Simulation summary

We ran LAK on r2SCAN geometries on a Ga atom (with a share of the trapped electrons; neighbours O at 1.89, 1.95 and 1.95 Å; nearest metal Ga at 2.59 Å; 1.56 Å from the defect) at an O vacancy (charge 0; the missing O was bonded to 2 Ga and 1 Zn; nearest metals Ga at 1.5 Å, Ga at 1.6 Å, Zn at 2.2 Å, Zn at 3.6 Å and Zn at 3.6 Å) in a-In–Ga–Zn–O with cation ratio In:Ga:Zn = 1:4:1 (remark: such values missed their lab check; a learned potential made the glass) and found that its C_Q(⁷¹Ga) is -21.6 MHz and its η_Q is 0.39.